Computed values

Compound, Symmetry, System, Method, Remark, Result
Cs3LuBrCl5, P1, -, HISS, -, lowest optical phonon frequency at Γ (imaginary shown as negative) 17.91 cm-1
ordered K0.75Rb0.25F, Cmmm, -, r2SCAN, -, mass density 2.936 g cm⁻³; mean distance to the closest neighbouring atom 2.674 Å; lattice parameter a 7.645 Å; lattice parameter b 10.80 Å; lattice parameter c 3.817 Å; avg. NN distance at the F site (6 neighbors) 2.702 Å
Fe2Pt3Co, C2/m, -, r²SCAN+rVV10, -, heat of formation -0.31 eV per atom
TiMo5Ge2, P-4m2, -, MACE-MPA-0 (machine-learned potential), -, heat of formation -0.27 eV per atom
Mg2La2Pd, I4/mmm, on the lattice of Mg2Sc2Pd, r2SCAN, doubtful, "near-Fermi-level density of states (DOS, window half-width ≈ 0.2 eV) 0.764 states/eV per atom"
Cu7Ag, Fm-3m, -, MACE-MPA-0 (machine-learned potential), -, average volume per atom 12.9 Å³ per atom
HgGaAlSeTe3, P1, -, HSE06, -, mass density 5.765 g cm⁻³; mean distance to the closest neighbouring atom 2.558 Å; lattice parameter a 6.108 Å; lattice parameter b 6.142 Å; lattice parameter c 7.207 Å; avg. NN distance at the Ga site (4 neighbors) 2.589 Å
Al4NP2As, Pmm2, +0.5% strain applied along the [001] axis, HISS+SOC, -, calculated electronic band gap 1.83 eV